MnCoPtNi in Pmmm, -0.75% biaxial strain in the (100) plane by WC → net magnetic moment 1.1 μB per atom
LaBiFe₂O₆ in R3, no spin by DFT (LDA) → volume 11 Å³ per atom